CdF2, nanosheet, 2L, θ = 0°, F aligned over a deeper F atom by HSE06 → electron affinity χ 4.86 eV
PtO2, nanosheet by HSE06@PBE → electron affinity χ 4.95 eV
SnSiCS, nanosheet, bilayer, parallel stacking, Sn over S by PBE+D3(BJ) (remark: doubtful) → electron affinity χ 3.51 eV
Bi2SeTe2, nanosheet, bilayer, parallel stacking, Te over Se by PBE (remark: doubtful) → electron affinity χ 5.23 eV
InSbSeTe2, nanosheet, bilayer, parallel stacking, Te over Te by PBE+D3(BJ) (remark: doubtful) → electron affinity χ 5.19 eV
MoTe2, nanosheet, bilayer, one layer rotated by 180°, Te directly above Te by PBE+D3(BJ) → electron affinity χ 3.77 eV
WS2, nanosheet, bilayer, 180° twist, S on top of W by LDA → electron affinity χ 4.16 eV
InSbTe3, nanosheet by r²SCAN (remark: doubtful) → electron affinity χ 4.50 eV
Bi2PbTe4, nanosheet, bilayer, parallel stacking, Te over Te by r²SCAN+rVV10 → electron affinity χ 4.33 eV
CdCl2, nanosheet, bilayer, 180° twist, Cl on top of Cd by rev-vdW-DF2 → electron affinity χ 4.54 eV
ordered In0.5Ga0.5S, nanosheet, bilayer, parallel stacking, S over In by PBE+rVV10L (remark: doubtful) → electron affinity χ 4.98 eV
WO2, nanosheet by PBE → electron affinity χ 5.10 eV